Crystal; Space group; System; Theory; Remark; Result
the gas-phase dissociative ionization e⁻ + SnMe(OMe) → Sn(OMe) + CH3⁺ + 2 e⁻; -; -; B2GP-PLYP-D3(BJ)//ωB97X-D3(BJ); not checked against measurements; thermochemical threshold energy at 0 K 12.21 eV
the product complex of the gas-phase reaction Hf(CH3O)3Cp + HOSiH2OSiH2OH → Hf(OSiH2OSiH2OH)(CH3O)2Cp + CH3OH; -; "singlet; second reactant: a molecular model of a pair of neighbouring silanols; surface modeled: silica"; r2SCAN-D4//ωB97X-D3(BJ); not checked against measurements; enthalpy at 298 K relative to the separated reactants -96.8 kJ/mol
reaction Ga(SiCl₃)Cl₂(g) + e⁻ → Ga(SiCl₃)Cl(g) + Cl⁻(g); -; -; ωB97M-V//ωB97X-D3(BJ); not checked against measurements; thermochemical threshold energy at 0 K 0.60 eV
intermetallic Al₃Ta; I4/mmm; off-center C on the Ta site, D022 structure; RPBE + defect scattering theory; "not checked against measurements; only the initial slope, as a whole at.% may add far less; a host atom left its site as it relaxed; spin-orbit coupling would change it; another form has nearly the same energy"; residual resistivity in the dilute limit (averaged over directions) 170 μΩ cm per at.%